Computed values

The (010) facet of SnGeSb2Te5 in Cm (12.4 Å film) was studied in r2SCAN, where its average nearest-neighbor distance equals 2.808 Å, its slab thickness between the outermost nuclei equals 9.864 Å and its shortest interatomic contact equals 2.718 Å. The (10-10) facet of delta′-niobium(III) nitride in P63/mmc (5.1 Å film) was studied in PBEsol, where its average nearest-neighbor distance equals 2.116 Å, its slab thickness between the outermost nuclei equals 3.785 Å and its shortest interatomic contact equals 2.101 Å. Within PBE, the (110) surface of rock-salt TiC in Fm-3m (19.9 Å film) is found to have an average nearest-neighbor distance of 2.133 Å, a slab thickness between the outermost nuclei of 18.36 Å and a shortest interatomic contact of 2.033 Å. Within PBEsol, the (110) surface of Hf2ZrCN2 in I4mm (4.5 Å film) is found to have an average nearest-neighbor distance of 2.195 Å, a slab thickness between the outermost nuclei of 2.390 Å and a shortest interatomic contact of 2.119 Å.